crystal; system; functional; remark; result
α-cristobalite SiO2(101) with 4.9 single silanols per nm²; "reaction O-Si(OH)(OEt)2* + H2O → O-Si(OH)2(OEt)* + EtOH (co-reactant's ligand exchange; following O-H* + Si(OEt)4 → O-Si(OEt)3* + EtOH and then O-Si(OEt)3* + H2O → O-Si(OH)(OEt)2* + EtOH; the grafted Si is bonded to one O of the surface), 1.63 nm² cell"; transition-state theory on HSE06-D3(BJ)//r²SCAN+rVV10 with a CCSD(T) cluster correction; "r2SCAN+rVV10 missed its lab check on barriers; a higher saddle may lie on the way"; "log10 of the rate constant (s⁻¹) for reaction from the adsorbed state at 300 °C 0.0; log10 of the rate constant (s⁻¹) for reaction from the adsorbed state at 400 °C 1.7"
Si(111)-H surface; "reaction GeCl4(g) + H* → GeCl3* + HCl(g) (exchange with a surface group; the two bonds swap partners) at a surface Si atom, periodic surface cell, 1.15 nm²"; transition-state theory on rev-vdW-DF2//r²SCAN+rVV10; not checked against measurements; log10 of the rate constant in s⁻¹ from the adsorbed state at 800 °C 4.2
Ge(100)-(2×1)-H with singly H-terminated dimer atoms; reaction Ge-H* + AlMe2(OiPr) → Ge-Me* + AlHMe(OiPr) (ligand's swap with surface hydrogen), periodic surface cell, 1.28 nm²; transition-state theory on r²SCAN+rVV10; not checked against measurements; "log10 of the rate constant in s⁻¹ from the adsorbed state at 100 °C -3.2; log10 of the rate constant in s⁻¹ from the adsorbed state at 200 °C -0.1; log10 of the rate constant in s⁻¹ from the adsorbed state at 300 °C 2.0; log10 of the rate constant in s⁻¹ from the adsorbed state at 400 °C 3.5"
pristine InP(110) surface; "etch step *InCl2 + Cl2(g) → *InCl2-Cl + Cl (on 1 P), where Cl is shared with In (Cl2 splitting its Cl-Cl bond; once the site has reacted with 2 Cl2), 1.47 nm^2 surface supercell"; transition-state theory on r²SCAN+rVV10; "not checked against measurements; a barrierless path may exist; a higher saddle may lie on the way; a lower path may exist; the reference surface relaxed to a lower form; the saddle covers only a later part of the step"; "common logarithm of k in s⁻¹ from the starting state of the path, 25 °C -3.8; common logarithm of k in s⁻¹ from the starting state of the path, 250 °C 3.1; common logarithm of k in s⁻¹ from the starting state of the path, 600 °C 6.8"
hydrogen-passivated silicon (111) surface; reaction Cl(g) + H* → HCl(g) (abstraction by a radical) at a surface Si atom, slab area 1.15 nm² per cell; transition-state theory on r²SCAN+rVV10; "this method missed its lab check on barriers; a lower path may exist; a state is metallic, and so sensitive to the k-mesh; other bonds change too; the surface has already gained unpaired spins"; "log10 of the rate constant (s⁻¹) for reaction from the adsorbed state at 400 °C 8.4; log10 of the rate constant (s⁻¹) for reaction from the adsorbed state at 600 °C 9.6; log10 of the rate constant (s⁻¹) for reaction from the adsorbed state at 800 °C 10.4; log10 of the rate constant (s⁻¹) for reaction from the adsorbed state at 1000 °C 10.9"
hydroxylated m-HfO2(-111) with 2.3 terminal and 2.3 bridging OH per nm²; reaction O-H* + SiH3Me → O-SiH2Me* + H2 (first ligand exchange), slab area 1.31 nm² per cell; transition-state theory on r²SCAN+rVV10; this method missed its lab check on barriers; "log10 of the rate constant (s⁻¹) for reaction from the adsorbed state at 300 °C 6.1; log10 of the rate constant (s⁻¹) for reaction from the adsorbed state at 400 °C 7.1"
β-Si3N4(0001) slab capped with 6.0 OH/nm² and 6.0 NH/nm²; etch step (*N)2(*NH)SiF + HF(g) + HF(g) → (*N)(*NH)SiF2 + *NH + HF(g) (HF breaking the Si-N back bond (to *N), with a second HF as the proton's relay), supercell cross-section 1.50 nm²; transition-state theory on RPBE//r²SCAN+rVV10; "r2SCAN+rVV10 missed its lab check on barriers; the surface is metastable, as it has a lower form"; "log10 of the rate constant in s⁻¹ for reaction from the adsorbed state at 25 °C -11.0; log10 of the rate constant in s⁻¹ for reaction from the adsorbed state at 250 °C -1.2; log10 of the rate constant in s⁻¹ for reaction from the adsorbed state at 600 °C 3.9"
H-terminated AlN(0001) apart from the reaction site; reaction AlCH3(g) + NH2* → NH(AlH(CH3))* (insertion in a surface bond) at a surface Al atom, three out of four top-layer atoms carry H, as does an Al next to the site, 1.00 nm² simulation cell; transition-state theory on HSE06-D3(BJ)//r²SCAN+rVV10; "not checked against measurements; a lower path may exist; the path was followed in a higher electronic state; the surface has already gained unpaired spins; the surface rearranged as it relaxed"; "log10 of the rate constant in s⁻¹ from the adsorbed state at 1100 °C 10.6; log10 of the rate constant in s⁻¹ from the adsorbed state at 1350 °C 11.0; log10 of the rate constant in s⁻¹ from the adsorbed state at 1600 °C 11.3"
amorphous-phase AlOF; ligand transfer F* + HCOOH → HCOO* + HF, which hands HCOO to a top Al atom (originally bonded to 4 F and 2 O), 1.39 nm^2 surface supercell; transition-state theory on RPBE//r²SCAN+rVV10; "r2SCAN+rVV10 missed its lab check on barriers; a higher saddle may lie on the way; one site of one small amorphous model; other bonds change too; the barrier may be largely the molecule's release from another site; the products lie above the transition state; the starting site has a lower form"; "log10 of the rate constant (s⁻¹) from the adsorbed state at 150 °C -18.9; log10 of the rate constant (s⁻¹) from the adsorbed state at 250 °C -12.8; log10 of the rate constant (s⁻¹) from the adsorbed state at 350 °C -8.7"
β-ZrF4(100) carrying one extra ZrF4 formula unit; ligand transfer F* + Zn(C2H5)2 → C2H5* + ZnF(C2H5), which hands C2H5 to the added Zr atom (originally bonded to 6 F), 1.54 nm^2 surface supercell; transition-state theory on ωB97M-V//r²SCAN+rVV10; "r2SCAN+rVV10 missed its lab check on barriers; a lower path may exist; the products lie above the transition state"; "log10 of the rate constant (s⁻¹) from the adsorbed state at 150 °C 10.5; log10 of the rate constant (s⁻¹) from the adsorbed state at 250 °C 10.8; log10 of the rate constant (s⁻¹) from the adsorbed state at 350 °C 11.1"
Ge-capped Si(001)-(2×1) surface, otherwise clean; "reaction AsH* → As* + H* (decomposition of an adsorbed fragment; the group's H moves to a surface Ge atom that is bonded to its site) bridging neighbouring atoms of two dimers in one row (Ge and Ge), slab area 2.36 nm² per cell"; transition-state theory on rev-vdW-DF2//r²SCAN+rVV10; r2SCAN+rVV10 missed its lab check on barriers; "log10 of the first-order rate constant for barrier crossing in 1/s at 400 °C 6.0; log10 of the first-order rate constant for barrier crossing in 1/s at 600 °C 7.6; log10 of the first-order rate constant for barrier crossing in 1/s at 800 °C 8.5; log10 of the first-order rate constant for barrier crossing in 1/s at 1000 °C 9.2"
hydroxylated Al2O3(0001) of the α phase, with 15.3 bridging OH groups per nm²; reaction O-H* + TaF5 → O-TaF4* + HF (first ligand exchange), slab area 1.37 nm² per cell; transition-state theory on HSE06-D3(BJ)//r²SCAN+rVV10; r2SCAN+rVV10 missed its lab check on barriers; "log10 of the rate constant (s⁻¹) for reaction from the adsorbed state at 100 °C 2.3; log10 of the rate constant (s⁻¹) for reaction from the adsorbed state at 200 °C 4.1; log10 of the rate constant (s⁻¹) for reaction from the adsorbed state at 300 °C 5.3; log10 of the rate constant (s⁻¹) for reaction from the adsorbed state at 400 °C 6.2"
bare GaAs(110); "etch step *GaF2 + HF(g) → *GaF2-F + H (on 1 As), where F is shared with Ga (HF splitting its H-F bond; once the site has reacted with 2 HF), 1.35 nm² cell"; transition-state theory on HSE06-D3(BJ)//r²SCAN+rVV10; "not checked against measurements; a barrierless path may exist; the molecule first splits at other atoms"; "log10 of the first-order rate constant in s⁻¹ for crossing the barrier, starting from an intermediate, at 25 °C 3.0; log10 of the first-order rate constant in s⁻¹ for crossing the barrier, starting from an intermediate, at 250 °C 6.9; log10 of the first-order rate constant in s⁻¹ for crossing the barrier, starting from an intermediate, at 600 °C 9.0"
Co(0001) clean surface; "reaction TiCl2* → TiCl* + Cl* (further dissociation; following TiCl4 → TiCl3* + Cl* and then TiCl3* → TiCl2* + Cl*; the grafted Ti is bonded to four Co of the surface), periodic surface cell, 0.84 nm²"; transition-state theory on rev-vdW-DF2//r²SCAN+rVV10; not checked against measurements; "log k (base 10, s⁻¹), 100 °C 4.1; log k (base 10, s⁻¹), 200 °C 5.9; log k (base 10, s⁻¹), 300 °C 7.1; log k (base 10, s⁻¹), 400 °C 7.9"
Ir(111) clean surface; reaction WF6 → WF5* + F* (dissociative adsorption), periodic surface cell, 1.02 nm²; transition-state theory on r²SCAN+rVV10; "this method missed its lab check on barriers; the saddle may be that of another motion"; "log10 of the rate constant in s⁻¹ from the adsorbed state at 300 °C 7.1; log10 of the rate constant in s⁻¹ from the adsorbed state at 400 °C 7.7"
bare Cu2O(111); reaction ZnEt2 → ZnEt* + Et* (dissociative adsorption), slab area 1.24 nm² per cell; transition-state theory on RPBE//r²SCAN+rVV10; "r2SCAN+rVV10 missed its lab check on barriers; the reference surface relaxed to a lower form"; "log10 of the rate constant (s⁻¹) for reaction from the adsorbed state at 100 °C 7.3; log10 of the rate constant (s⁻¹) for reaction from the adsorbed state at 200 °C 8.7; log10 of the rate constant (s⁻¹) for reaction from the adsorbed state at 300 °C 9.6; log10 of the rate constant (s⁻¹) for reaction from the adsorbed state at 400 °C 10.2"